Computed values

amorphous Si3N4 surface with 4.3 NH2 nm⁻² and 4.3 NH nm⁻², reaction [C5HF6O2]* + Hf(NMe2)4 → NMe2* + [C5HF6O2]Hf(NMe2)3 (Hf(NMe2)4 = tetrakis(dimethylamido)hafnium) at a full inhibitor layer of hexafluoroacetylacetone (enol) (bound by Hhfac + NH2* → C5HO2F6* + NH3; 1.7 per nm²), 1.16 nm² cell; optB88-vdW//r2SCAN+rVV10 (remark: not checked against measurements; its edge-sharing tetrahedra may be unusually reactive; one patch of a glass that a learned potential made; the slab has a lower form); transition-state energy (relative to the separated reactants): 1.11 eV; activation barrier (from the adsorbed state): 2.10 eV; reaction energy (from the separated reactants to the adsorbed products): -2.25 eV; reaction energy (from the separated reactants to the separated products): -0.78 eV
clean Ru(0001) surface, reaction [C4H10O3P]H* + Hf(NEtMe)4 → [C4H10O3P]Hf(NEtMe)3* + HNEtMe (Hf(NEtMe)4 = tetrakis(ethylmethylamido)hafnium) at a full inhibitor layer of butylphosphonic acid (bound by BuPO3H2 → PC4H10O3* + ½ H2; 5.7 per nm²), less one molecule per cell,, 1.57 nm² cell; rev-vdW-DF2//r2SCAN+rVV10 (remark: not checked against measurements; a higher saddle may lie on the way; from a constrained structure, not a true saddle; the reference layer relaxed to a lower form); transition-state energy (relative to the separated reactants): 1.75 eV; activation barrier (from the adsorbed state): 2.36 eV